DFT results

At the HSE06 hybrid DFT level, the Oᵢ-Oᵢ associate in o-HfO₂ in Pca2₁ (lowest formation energy configuration for each q) (remark: not checked against measurements) shows a change in charged-state formation energy at EF = VBM, q = -2, hydrostatic ΔV/V = -1.5% of 296 meV, a change in charged-state formation energy at EF = VBM, q = -2, hydrostatic ΔV/V = +1.5% of -286 meV, a change in defect formation energy at -2% biaxial strain in the (001) plane for charge state -2, with the Fermi level at the VBM of 49 meV, a change in defect formation energy at +2% biaxial strain in the (001) plane for charge state -2, with the Fermi level at the VBM of -161 meV, a ΔE^f (q = -2, EF = Ev, σ ∥ [100], ε = -1%) of -24 meV and a ΔE^f (q = -2, EF = Ev, σ ∥ [100], ε = +1%) of 19 meV. According to r2SCAN meta-GGA, the point defect Geᵢ in Si (net magnetization 1 μB (q = +1), 0 μB (q = 0), metastable geometry for q = 0) (remark: one charge is never the lowest (negative U); one vibration describes it poorly; from an extrapolated curve; such barriers missed their lab check, and real ones can be far lower) has a classical electron capture barrier at charge +1 from the configuration coordinate diagram of 0.00 eV and a classical hole-capture energy barrier from the crossing of the configuration-coordinate curves, initial charge 0 of 0.02 eV. At the scalar-relativistic PBE0 level, the F–Sb pair (neutral atoms, isolated) (lowest electronic state found, relative to the separated-atom limit) (remark: not checked against measurements) shows a pair interaction energy at an interatomic distance of 1.8 Å of -3.929 eV. According to optB88-vdW//rev-vdW-DF2, the reaction CF3C(O)CC(CF3)O* → CF2C(O)CC(CF3)O* + F* on Al-terminated θ-CuAl2(001) (remark: the same calculation in rev-vdW-DF2 missed its lab check) has a forward barrier Ea,fwd, referenced to the adsorbed reactant of 0.03 eV. According to B2GP-PLYP-D3(BJ)//ωB97X-D3(BJ), the gas-phase dissociative attachment of an electron to Zr(SH)₂ (ionic fragment: rearranged Zr(SH)⁻, neutral fragment: SH) (remark: not checked against measurements; a ground state's spin is unsure) has a 0 K thermochemical threshold energy of 1.44 eV. According to HSE06 at r2SCAN's lattice, the Va_Ga-N_O associate in beta-Ga₂O₃ (charge +4, at a 4-fold site of Ga and a 4-fold site of O, C1 but nearly Cs symmetry, local vibrational mode: the 2nd highest of 3) (remark: its lab check passed, but had no case like this) has an ω_harm of 1434 1/cm. At the B2GP-PLYP-D3(BJ)//ωB97X-D3(BJ) level, the gas-phase dissociative electron attachment e⁻ + WCp2 → WCp + Cp⁻ (remark: not checked against measurements; a ground state's spin is unsure; a structure keeps a stray imaginary mode) shows a 0 K thermochemical threshold energy of 4.27 eV. According to r2SCAN-D4//ωB97X-D3(BJ), the gas-phase ion-pair formation e⁻ + BMe2(NEt2) → BMe2⁻ + NEt2⁺ (rearranged) + e⁻ (remark: not checked against measurements) has a 0 K thermochemical threshold energy of 10.26 eV. At the HSE06 ΔSCF level, an O atom (bonded to 3 Hf at 2.02 to 2.29 Å; 2.1 Å from the defect's centre; 5.6 Å into the amorphous HfO2 from the interface) at an O vacancy (charge +2; 5.8 Å into the amorphous HfO2 from the interface) in a stack of amorphous HfO₂/amorphous InGa₃Zn₂O₈ heterostructure (remark: atoms' shifts narrowly missed their lab check; one small model of the interface; includes this model's interface dipole) shows an O 1s core-level shift with respect to the mean binding energy in the interior of a-InGa₃Zn₂O₈ without the defect of -0.37 eV. According to optB88-vdW//rev-vdW-DF2, H₂* + F* → HF* + H* over Mo(110) at an F precoverage of 10.7 per nm² (periodic surface cell of 1.12 square nanometres) (remark: not checked against measurements; an adsorbed state may be short-lived; the layer rearranges into a higher form than its reference, and a lower one may exist; the layer has a lower arrangement that the search missed) has a ΔEr (each adsorbed species calculated separately) of 0.35 eV. According to LAK on r2SCAN geometries, an H atom (of a hydroxyl; nearest O at 0.978 and 1.86 Å; its O has Zn at 2.06 Å (which has 4 O), In at 2.11 Å (5 O), Zn at 2.26 Å (5 O)) at interstitial H (charge +1; as a hydroxyl; nearest metals Zn at 2.2 Å, Ga at 2.4 Å, Zn at 2.6 Å, Zn at 2.7 Å and In at 2.7 Å) in InGaZnO₄ (amorphous, quench rate = 270 K/ps) (remark: such values missed their lab check, which had only other elements; a learned potential made the glass) has a nuclear quadrupole coupling constant C_Q of ²H of 0.247 MHz and an asymmetry parameter of the nuclear quadrupole interaction of 0.14. According to DFT-LDA, a bilayer of MoSSe (Se-Mo-S from the bottom) on WSe2 in AbA CbC stacking (sites lettered from the bottom, anions in capitals, strained to a common lattice) (remark: not checked against measurements) has a total energy minus that of the AbA BaB stacking sequence of 39.23 meV per unit cell, a vertical distance between the nearest atomic planes of adjacent layers of 3.263 Å, a ΔV (top vacuum − bottom vacuum) of -740.5 mV, a wavenumber of the rigid-layer shear mode of 9.7 1/cm and an out-of-plane rigid-layer mode frequency of 24.3 1/cm.